Calculated properties

When Li$_4$SrPb$_3$N$_4$ (I$\bar{4}$2m) is calculated with PBE (remark: doubtful: the cell and its end members may not have kept one structure), the ΔH$_{mix}$ relative to LiSrN (P42/mmc) and LiPbN (P42/mmc) is -6.114 meV atom⁻¹.